Calculated properties

According to PBEsol, galena (PbS) [Fm-3m] (+1% biaxial strain in the (110) plane, other dimensions held) has a minimum optical phonon frequency ω_min at the Γ point (imaginary modes negative) of 47.95 cm^-1.
According to PET-MAD-S 1.6+D3(BJ) (machine-learned potential), ordered GaTe0.5Se0.5 [No. 186] has a minimum optical phonon frequency ω_min at the Γ point (imaginary modes negative) of 18.44 cm^-1.
At the SevenNet-l3i5 (machine-learned potential) level, Ba2ZrSnO6 [No. 123] shows a minimum optical phonon frequency ω_min at the Γ point (imaginary modes negative) of 79.41 cm^-1.
At the HSE06 level, Mo6SnPb [No. 123] shows a minimum optical phonon frequency ω_min at the Γ point (imaginary modes negative) of -126.5 cm^-1.
According to EAM (force field), CoNiPt2 [No. 187] has a minimum optical phonon frequency ω_min at the Γ point (imaginary modes negative) of 34.38 cm^-1.
According to PET-OMAD-S (machine-learned potential), Sr3Mg3In2Ga [P-62m] has a minimum optical phonon frequency ω_min at the Γ point (imaginary modes negative) of 60.98 cm^-1.
At the r2SCAN level, SrPdTl [No. 189] shows a minimum optical phonon frequency ω_min at the Γ point (imaginary modes negative) of 54.73 cm^-1.
According to SevenNet-0+D3(BJ) (machine-learned potential), C5H4Cl2OS2 [C2/c] has a minimum optical phonon frequency ω_min at the Γ point (imaginary modes negative) of 43.18 cm^-1.
According to MACE-MPA-0 (machine-learned potential), Hf3Co2Ru2Si5 [No. 25] has a minimum optical phonon frequency ω_min at the Γ point (imaginary modes negative) of 71.72 cm^-1.
According to PET-OMat-S (machine-learned potential), Mg4N2Se [No. 63] has a minimum optical phonon frequency ω_min at the Γ point (imaginary modes negative) of 99.82 cm^-1.
At the PET-OMat-S (machine-learned potential) level, AgNi2InSb [P3m1] shows a minimum optical phonon frequency ω_min at the Γ point (imaginary modes negative) of 81.52 cm^-1.
According to HSE06, Be8Ta3Ti [No. 69] has a minimum optical phonon frequency ω_min at the Γ point (imaginary modes negative) of -47.47 cm^-1.
At the PET-OMat-S (machine-learned potential) level, In2Al3AsSb4 [R3m] shows a minimum optical phonon frequency ω_min at the Γ point (imaginary modes negative) of 27.35 cm^-1.
At the MEAM (force field) level, Mn2Fe3Ni2 [No. 107] shows a minimum optical phonon frequency ω_min at the Γ point (imaginary modes negative) of 72.71 cm^-1.
At the MACE-MPA-0 (machine-learned potential) level, PbZn2S3 [No. 156] shows a minimum optical phonon frequency ω_min at the Γ point (imaginary modes negative) of 21.66 cm^-1.
According to r2SCAN+D3(BJ), C26H28N4O2 [No. 14] (at 0.5 GPa) (remark: doubtful: the cell isn't fully relaxed) has a minimum optical phonon frequency ω_min at the Γ point (imaginary modes negative) of 27.93 cm^-1.